At the PET-OMAD-S+D3(BJ) (machine-learned potential) level, LaYSe4 in C2/m (remark: doubtful: the cell and its end members may not have kept one structure) shows an enthalpy of mixing ΔH_mix from the C2/m end members LaSe2 and YSe2 of 12.05 meV atom⁻¹.